PBEsol on r2SCAN geometries predicts that Ta at an Ru site in a-Ru72B28 (mean over sites) (remark: not checked against measurements; a learned potential made the glass; only 2 sites gave a value; sites were chosen for an easy hop of the host's atom) has an energy barrier for hopping into an adjacent Ru vacancy of 0.71 eV.